Simulation summary

Within PW6B95-D3(BJ)//ωB97X-D3(BJ), the gas-phase silylation RuCp2 + SiH4 → Ru(SiH3)Cp + CpH (remark: not checked against measurements) is found to have a heat of reaction ΔH at 298 K of 331.6 kJ/mol. the gas-phase reaction NH2CH2CH2NH2 → 2 CH2NH2 was studied in CCSD(T)//PBE0-D3(BJ) (remark: not checked against measurements), where its ΔH$_{rxn}$ at 298 K equals 317.2 kJ/mol.